Computed values

compound  space group  system  theory  result
Cu₂ZnZrS₄  I4̄2m  -  r²SCAN  static ε_r 11
SrGaGeH  P3m1  T = 300 K  r²SCAN  cubic anharmonic force as a percentage of the harmonic force at classical thermal displacements 20; percent 4-phonon contribution to τ⁻¹ of heat-carrying phonons 9; percentage of lattice thermal conductivity from wave-like tunnelling 1
Zn₃Te₂Se  Cc  -  r2SCAN+rVV10 and r2SCAN  electron Fröhlich parameter α_e 0.274; polaron binding energy for electrons 7.5 meV; m*_pol (electron) 0.12 mₑ; dimensionless Fröhlich hole–phonon coupling constant 0.542; hole-polaron binding energy E_b 15 meV; ⟨ħω_LO⟩ 27 meV
Ca₃MgO₄  Cmmm  p-type carriers  HSE06+SOC  Seebeck coefficient at 900 K and a carrier concentration of 1e+18 cm⁻³ 800 μV K⁻¹; Seebeck coefficient at 900 K and a carrier concentration of 1e+19 cm⁻³ 602 μV K⁻¹; Seebeck coefficient at 900 K and a carrier concentration of 1e+20 cm⁻³ 405 μV K⁻¹; Seebeck coefficient at 900 K and a carrier concentration of 1e+21 cm⁻³ 216 μV K⁻¹